DFT results

With transition-state theory on optB88-vdW//r2SCAN+rVV10, we obtain for H2O adsorbed on a full inhibitor layer of butylamine (bound by BuNH2 → C4H10N* + ½ H2; 6.1 per nm²) on bare W(110) (1.48 nm² cell) (remark: r2SCAN+rVV10 missed its lab check on layers' densities and losses) an Arrhenius E_a for molecular desorption at 250 °C of 0.02 eV, a log10[k_des,mol (s⁻¹)] at 150 °C of 12.4, a log10[k_des,mol (s⁻¹)] at 250 °C of 12.5, a log10[k_des,mol (s⁻¹)] at 350 °C of 12.5 and a log10[k_des,mol (s⁻¹)] at 450 °C of 12.5.